First-principles data

Formula  Case  Method  Remark  E<sub>B</sub>(S 2p3/2) (adsorbate-free surface E<sub>vac</sub> = 0, calibrated to one experimental line) [eV]
pristine surface of amorphous InGaZnO<sub>4</sub>  S atom (in SH; bonded to H, and to 2 Zn of the surface) of reacted H2S (split into SH (on Zn) and H (on O)), coverage = 0.86/nm2  r2SCAN ΔSCF on r2SCAN+rVV10 geometries  its lab check passed, but had no case like this; one small patch, and a learned potential made the glass; other products may be lower  168.63
hydroxyl-covered monoclinic ZrO<sub>2</sub>(-111) with a bridging OH density of 4.5 × 10¹⁴ cm⁻²  S atom (in C2H5S; bonded to C, and to Zr of the surface; accepting 2 H bonds from O) of reacted EtSH (split into C2H5S (on Zr) and H (on O)), coverage = 0.75/nm2  PBEsol ΔSCF on r2SCAN+rVV10 geometries  its lab check passed, but had no case like this; other products may be lower  166.16